MACE-MPA-0 (machine-learned potential) run on rhombohedral WTiCSi (R3m, No. 160) finished: energy of formation = -0.44 eV per atom
GGA-PBEsol run on ZrSnS4, two-dimensional (2D) nanosheet finished: energy of formation = -0.95 eV per atom
MACE-MPA-0 (machine-learned potential) run on monoclinic HfZr2Ti3N6 (Cm, No. 8) finished: energy of formation = -1.74 eV per atom
MACE-MPA-0 (machine-learned potential) run on tetragonal Mg2SnCdO4 (P4/mmm, No. 123) finished: energy of formation = -1.70 eV per atom
r²SCAN run on monoclinic Zn4Te3O (Cm, No. 8) (remark: doubtful: it includes the strain energy of another functional's geometry) finished: energy of formation = -0.63 eV per atom
PBE+U run on rhombohedral Eu4HfAl15 (R-3m, No. 166) finished: energy of formation = -0.18 eV per atom
LDA run on orthorhombic NaSH (Pbcm, No. 57) finished: energy of formation = -0.87 eV per atom [experiment: NaSH (R-3m): formation enthalpy -238.9 kJ/mol, or -0.8253 eV/atom (298.15 K)]
PBE+D3(BJ) run on hexagonal SnO2 (P6_222, No. 180) (remark: doubtful: it includes the strain energy of another functional's geometry) finished: energy of formation = -1.26 eV per atom [experiment: SnO2 (tetragonal, P42/mnm): formation enthalpy -580.7 kJ/mol (298 K)]
GGA-PBE run on tetragonal RuPd2NiGe2 (P-4m2, No. 115) finished: energy of formation = -0.30 eV per atom
AM05 run on cubic ordered NiIn1.25Ga0.75 (P-43m, No. 215) (remark: doubtful: it includes the strain energy of another functional's geometry) finished: energy of formation = -0.18 eV per atom
GGA-PBE run on cubic La6Mn23C (Fm-3m, No. 225) finished: energy of formation = 0.29 eV per atom
GGA-PBEsol run on monoclinic Y2HgZrO6 (P2_1/c, No. 14) (remark: doubtful: it includes the strain energy of another functional's geometry) finished: energy of formation = -2.88 eV per atom